Rb₄HgBi₂ [R3̄m]
functional: r2SCAN+rVV10
phonon cut-off frequency ν_max: 168 cm^-1
zone-center wavenumber ν_LO of the highest longitudinal mode: 168 cm^-1
average phonon frequency: 60 cm^-1
first-moment Debye temperature: 114 K
width of the largest phonon bandgap: 49 cm^-1
zero-point vibrational energy: 11.1 meV/atom

Na₂Ga₂GeS₆ [Fdd2]
functional: r2SCAN
phonon cut-off frequency ν_max: 418 cm^-1
zone-center wavenumber ν_LO of the highest longitudinal mode: 417 cm^-1